DFT results

Formula, Symmetry, System, Method, Remark, ²⁹Si Fermi contact term [MHz], ²⁹Si dipolar hyperfine coupling T (A∥ = a_iso + 2T) [MHz]
diamond cubic silicon, "Fd-3m, #227", "C_Si–H_i complex, charge 0, spin 1/2, about C3v symmetry, nucleus: Si with 4 Si at 2.34 to 2.36 Å, 3.55 Å from the atom with the most spin, mean of 3 alike", HSE06 hybrid DFT, the isotropic part lacks core polarization, -35.2, -3.01